formula	symmetry	case	theory	calculated lowest direct bandgap [eV]	median photon energy of the optical transitions [eV]
Ag4C4N4Te3S	Pm	+1.5% biaxial strain in the (001) plane	GW (G₀W₀@HSE06)	3.275	7.140
In4Al2Sb3As3	P-4m2	+1.2% biaxial strain in the (001) plane	M08-HX	2.606	6.295